Computed values

HSE06-D3(BJ) on r2SCAN+rVV10 geometries run on anti-aligned van der Waals bilayer of GeI₂ with an AbC bottom layer and a CbA top layer, stacking listed bottom to top, anions in uppercase (remark: not checked against measurements; sensitive to the layer spacing, which this method didn't relax) finished: total energy relative to the AbC AcB stacking = 97.51 meV per unit cell
binary-encounter-Bethe (BEB) theory on G0W0 levels//ωB97X-D3(BJ) run on gaseous ZnH(NHtBu), name: (tert-butylamido)hydridozinc (remark: not checked against measurements) finished: electron energy at the ionization cross section maximum = 78 eV
DD-PBE0 on HSE06 geometries run on wurtzite AlN (space group P63mc), vanadium (V, which isn't a vacancy) on Al's site, charge +1, spin 1/2, about Cs symmetry, nucleus: Al with 4 N at 1.87 to 1.92 Å, 3.15 Å from the atom with the most spin, mean of 2 alike (remark: sensitive to the k-mesh; the isotropic part lacks core polarization) finished: isotropic hyperfine parameter a for ²⁷Al = 12.5 MHz, ²⁷Al dipolar hyperfine coupling b (A∥ = a_iso + 2b) = 1.28 MHz
DD-r2SCAN run on alpha-quartz GeO2 (space group P3121), vacancy of Ge, net spin 0 μB at charge 0 and 1 μB at charge -1, in a metastable form at charge 0 (remark: it has rearranged away from the named sites; one charge is never the lowest (negative U)) finished: ΔQ in the one-dimensional configuration coordinate diagram (0/-1) = 19.56 amu^½ Å, largest atom displacement on changing charge state, 0/-1 = 1.75 Å
rev-vdW-DF2//r2SCAN+rVV10 run on InN(0001) surface with spectator H adatoms away from the reaction site, reaction H2O(g) + CH3* → OH* + CH4(g) (exchange with a surface group; the molecule's H atom bonds to the surface group's C atom, and the rest of the molecule stays on the surface) at a surface In atom, H adatoms at 0.75 per surface atom, one of them on an adjacent In, 1.30 nm² cell (remark: not checked against measurements) finished: ΔE_ads before reaction (negative if bound) = -0.92 eV, reaction energy ΔE, separated reactants → separated products = -0.85 eV, energy of the adsorbed products relative to the separated reactants, before desorption = -0.77 eV, product desorption energy = -0.08 eV
r2SCAN molecular dynamics run on initially bare amorphous HfO2, then modified (O replaced by 2 Br: 0.8 per nm²), recoil ejection of HfBr from the surface, kick along the outward normal to the group HfBr as a whole with ligands that it shared with its neighbours, which has 5 Hf-O and 1 Br-Hf bonds to the surface and whose Hf lies 1.65 Å below the highest atom, 1.19 nm² cell at 0 K, one trajectory after a recoil of 20.77 eV, the departing fragment being the kicked atoms with any ligands that hung on them, less any that have broken away (remark: a learned potential made the glass) finished: upward displacement of the departing fragment at t = 14.45 fs = 0.56 Å, upward displacement of the departing fragment at t = 28.78 fs = 1.07 Å, upward displacement of the departing fragment at t = 43.64 fs = 1.57 Å, upward displacement of the departing fragment at t = 58.91 fs = 2.04 Å, upward displacement of the departing fragment at t = 76.95 fs = 2.56 Å, upward displacement of the departing fragment at t = 95.16 fs = 3.02 Å
rev-vdW-DF2 run on a 5-atom Ni cluster on bare rutile TiO2(110), unreacted with the surface (remark: the same calculation in r2SCAN+rVV10 missed its lab check; the program warned about an electronic state; depends on the slab's thickness) finished: E_upright/heaped − E_flat = -0.86 eV
DD-PBE0 on HSE06 geometries run on β-Ga₂O₃, calcium on the gallium site (CaGa), charge state +1, S = 1, Ga site with 6 O neighbors at 2.00 Å on average, approximate C1 symmetry finished: N↑ − N↓ summed over all Ca atoms = 0.00 electrons, N↑ − N↓ summed over all Ga atoms = -0.04 electrons, N↑ − N↓ summed over all O atoms = 2.04 electrons